1. CsH3P2O6 (P-1, no. 2), (110) face, outermost layer H, subsurface O, from the bulk band edges: DFT-HSE06 electron affinity χ -0.48 eV
2. orthorhombic Ba2SiO4, (001) face, outermost layer Ba, subsurface 2 O, from the bulk band edges: DFT-HSE06 electron affinity χ -1.38 eV
3. columbite-type NiV2O6, (110) face, outermost layer VO, subsurface O, from the bulk band edges: r2SCAN+U electron affinity χ 6.28 eV
4. NH4NaSO4·2H2O (P212121, no. 19), (101) face, outermost layer H (out of H5NaO2), subsurface H (out of HO), N, H, H2O, O (out of HO), H4NaO2 (out of H5NaO2) and O, from the bulk band edges: DFT-HSE06 electron affinity χ 0.15 eV
5. Ca3As2 (P-3m1, no. 164), (0001) face, outermost layer Ca, subsurface As, from the bulk band edges: DFT-HSE06 electron affinity χ 1.21 eV
6. In3GaSb4 (P-43m, no. 215), (210) face, outermost layer Sb, subsurface InGa, from the bulk band edges: DFT-HSE06 electron affinity χ 4.27 eV
7. SnBrCl (Pnma), (001) surface, ending in Br over Sn, from the bulk band edges: DFT-HSE06 electron affinity χ 3.68 eV
8. Ba3AgUS6 (R-3c), (11-20) surface, ending in 2 Ba over 2 S, from the bulk band edges: r2SCAN+rVV10 electron affinity χ 2.31 eV
9. α-BaHf(PO4)2, (001) face, outermost layer half a layer of Ba, subsurface O, from the bulk band edges: DFT-r2SCAN electron affinity χ -0.96 eV
10. TlTbSe2 (R-3m, no. 166), (0001) face, outermost layer half a layer of Tl, subsurface Se, from the bulk band edges: DFT-HSE06 (remark: 4f levels left out) electron affinity χ 2.05 eV
11. Sc7V9O24 (P1, no. 1), (10-1) face, outermost layer O, subsurface VO, from the bulk band edges: DFT-HSE06 electron affinity χ 2.37 eV
12. Ba7Ca2Mn3Cr2O20 (C2/m, no. 12), (001) face, outermost layer O, subsurface half a layer of Ba and Cr, from the bulk band edges: DFT-HSE06 electron affinity χ 2.77 eV